Calculated properties

* tetragonal Zn₂WTi₃ in P4/mmm, on the lattice of Ti3WAl2: PBEsol c-axis resistivity–mean free path product 29.07 10⁻¹⁶ Ω m²
* BiRhI6 in C2: HSE06+D3(BJ) (remark: without LO-TO splitting) highest-frequency Γ mode without LO–TO splitting 215 cm^-1
* LaPd5P in P4/mmm: LDA E_f -0.7 eV atom⁻¹
* monoclinic K₂PBr₅ in C2: r2SCAN (remark: doubtful) directional harmonic mean hole mass ⟨1/m_h*⟩⁻¹ 1.681 m_e
* tetragonal ZrY₂C₃ in I4/mmm: HSE06 density of states within about 0.2 eV of the Fermi energy 0.517 states/eV per atom, G_H 86.81 GPa, VRH Young's modulus 218.9 GPa, C11 269.3 GPa, C12 105.4 GPa, C13 85.18 GPa
* tetragonal GaAgGeSe₄ in I4̄, +1.2% uniaxial strain along [100]: r2SCAN lattice constant c 10.42 angstrom, D_calc 5.242 g/cm³, average distance from each atom to its closest neighbor 2.427 angstrom, shortest Ag–X distance (X in the first shell) 2.657 angstrom, largest Ag–ligand distance in the first coordination shell 2.659 angstrom, ⟨ε_⊥⟩ -0.367 %; vs experiment: unstrained GaAgGeSe4 (tetragonal, I-42d): density 5.389 g/cm³ (calculated from X-ray cell)
* rhombohedral SnPbTe₂ in R3m: HSE06 calculated band gap E_g 0.7 eV
* rhombohedral ZnBeTe₂ in R3m: r2SCAN cell length a 4.166 angstrom, lattice constant c 20.45 angstrom, D_calc 5.341 g/cm³, average distance from each atom to its closest neighbor 2.502 angstrom, shortest Te–X distance (X in the first shell) 2.444 angstrom, largest Te–ligand distance in the first coordination shell 2.634 angstrom
* tetragonal Al₂Zr₂Sc₄ON in I4/mmm, on the lattice of Sc4Zr2In2ON: PET-OMat-S (machine-learned potential) frequency of the lowest Γ-point optical mode (negative values denote imaginary frequencies) 85.93 cm^-1
* monoclinic AlMg₂GeP in P2₁/m: r2SCAN D_calc 2.994 g/cm³, average distance from each atom to its closest neighbor 2.504 angstrom, cell length a 6.607 angstrom, b 3.878 angstrom, lattice constant c 7.773 angstrom, β angle of the conventional unit cell 93.62 °
* In3P2As in Pmn21: PBEsol B_0 63 GPa
* tetragonal PbAgTeF in P4/nmm, at 6 GPa: HSE12s calculated band gap E_g 1.3 eV